DFT results

Crystal	Space group	Case	Functional	Remark	Result
alpha-quartz silicon dioxide	P3221, no. 154	complex formed by an interstitial hydrogen atom and an interstitial hydrogen atom, charge 0, C2 symmetry, local vibrational mode: the only one, mainly a stretch of H-H	RPBE at r²SCAN's lattice	-	mode frequency (harmonic) 4475 cm⁻¹
*Ti(NH)I4 + *H → *Ti(NH)I3 + *HI on the mixed N/Ti-terminated TiN(100) surface	-	-	optB88-vdW//rev-vdW-DF2	the same calculation in rev-vdW-DF2 missed its lab check; the barrier may be too low, as DFT didn't follow the whole path	E_act vs. separately adsorbed reactants 1.30 eV